Simulation summary

monoclinic TaSn2Se6 (space group C2/m, no. 12), sheet, 1 layer thick | r2SCAN | work function Φ 5.33 eV
orthorhombic Ti3CN2(010) surface (space group Cmcm, no. 63), 12.7 Å slab | N12 | work function Φ 3.15 eV